First-principles data

| formula | case | method | remark | result |
|---|---|---|---|---|
| NH-terminated TiN(111) (1 ML of NH on the sites of the next N layer) | Cl atom (in Cl2Ti; bonded to Ti; accepting an H bond from N; one of 2 alike) of the adsorbed product of the step N-TiCl3* + H → N-TiCl2* + HCl (earlier: TiCl4 binds at N-H and loses Cl as HCl), adsorbate coverage of 1.08 per nm² | RPBE ΔSCF on r²SCAN+rVV10 geometries | its lab check passed, but had no case like this; an idealized termination; the product may have lower forms | E_B(Cl 2p3/2) (E_F = 0, calibrated to one experimental line) 198.32 eV |
| bare, unpassivated (-111) surface of the monoclinic polymorph of ZrO2 | Cl atom (bonded to Si, and to Zr of the surface; Cl-Si 2.20 Å, Cl-surface Zr 2.71 Å) of intact adsorbed SiHCl3, adsorbate coverage of 0.75 per nm² | PBEsol ΔSCF on r²SCAN+rVV10 geometries | its lab check passed, but had no case like this; at best metastable, as a reacted form is lower | Cl 2p3/2 binding energy (referenced to the vacuum level of the adsorbate-free surface, calibrated to one measured line) 204.52 eV |
| beta-Si3N4 (0001) (clean surface) | Cl atom (bonded to Ta; Cl-Ta 2.30 Å) of intact adsorbed TaCl5, adsorbate coverage of 0.67 per nm² | PBEsol ΔSCF on r²SCAN+rVV10 geometries | its lab check passed, but had no case like this; the surface is metastable, as it has a lower form; partly dissociated, with a bond stretched by over 18%; less sure, as electrons probably drifted into a level that the hole pulls down | Cl 2p3/2 binding energy (referenced to the vacuum level of the adsorbate-free surface, calibrated to one measured line) 205.06 eV |
| GaN(10-10), with one NH2 on each top Ga and one H on each top N | Cl atom (bonded to Mo; Cl-Mo 2.32 Å) of intact adsorbed MoO2Cl2, coverage 1.01 per nm² | r²SCAN ΔSCF on r²SCAN+rVV10 geometries | its lab check passed, but had no case like this | Cl 2p3/2 binding energy (referenced to the vacuum level of the adsorbate-free surface, calibrated to one measured line) 202.62 eV |